Computed values

According to vdW-DF2, a sheet of Sc2CF2 (space group R-3m) (1 layer) has a CBM depth below vacuum of 4.19 eV.

According to WC, a (11-20)-oriented RhKSe2 surface (space group R3m) (9.6 Å film) has a CBM depth below vacuum of 3.27 eV.

At the hybrid DFT (HSE06) level, a free-standing 2D crystal of ordered W0.75Mo0.25STe shows a CBM depth below vacuum of 3.57 eV.

At the HISS level, a (10-10)-oriented SnPbPo2 surface (space group R-3m) (8.0 Å film) shows a CBM depth below vacuum of 4.01 eV.

At the DFT (PBEsol) level, the (001) surface of PdSnS (space group P213) (6.1 Å film) shows a CBM depth below vacuum of 4.52 eV.

According to hybrid DFT (HSE06), a film with its surfaces parallel to the (101) planes of AgEuSeF (about 11 Å thick) (remark: doubtful) has a CBM depth below vacuum of 3.68 eV.

At the DFT (PBEsol) level, a (11-20)-oriented Bi2CaLi2Na2 surface (space group R-3m) (9.9 Å film) shows a CBM depth below vacuum of 3.11 eV.

At the hybrid DFT (HSE06) level, the (010) surface of NaLiZnSe2 (space group C2/m) (4.0 Å film) shows a CBM depth below vacuum of 2.39 eV.